| Formula | Symmetry | System | Method | Remark | Result |
|---|---|---|---|---|---|
| HgPbSSe | #25 | - | DFT (PBEsol) | doubtful: the gap is so narrow that the bands may be inverted | electron effective mass m* 0.23 m_e |
| ZrTi7N8 | C2/m | - | vdW-DF-C09 | - | average DOS within approximately ±0.4 eV of the Fermi level 0.393 states/eV per atom |
| AgBiSe2 | #123 | - | DFT (PBE) | doubtful | average Fermi velocity 3.863 10⁵ m/s |
| TaWTe4 | - | sheet | DFT (PBE) | - | average DOS within approximately ±0.2 eV of the Fermi level 0.663 states/eV per atom |
| AuSn3 | Pm-3m | - | PET-MAD-S 1.6 (machine-learned potential) | - | aggregate compressional wave velocity V_P 2.735 km/s; polycrystalline transverse sound velocity 1.014 km/s; θ_D from the mean sound velocity 119.0 K |
| Cs2Cr2Al2O7 | #44 | - | PBE+U | - | formation energy -2.27 eV/atom |
| ordered TiMoSe0.5Te3.5 | #156 | ε_biax = -2.4% in the (0001) plane | DFT-LDA | - | average volume per atom 23.7 Å³ per atom |
| CoNiCuAl3 | #156 | - | MACE-MPA-0 (machine-learned potential) | - | c44 57.40 GPa; isotropic Poisson ratio (VRH) 0.326; aggregate compressional wave velocity V_P 6.473 km/s; polycrystalline transverse sound velocity 3.289 km/s; θ_D from the mean sound velocity 477.4 K |